Crystal & Space group & Method & Result \\
\hline
K3BaSe2Br & P4/mmm & GW (G₀W₀@PBE) & theoretical E$_{g}$^dir 2.122 eV \\
intermetallic WMo$_{2}$ & Fmmm & DFT (PBE) & lattice parameter a 3.170 Å; b 4.482 Å; unit cell dimension c 13.46 Å; ρ 13.05 g/cm3; average distance from each atom to its closest neighbor 2.743 Å; min. Mo–1NN distance 2.741 Å \\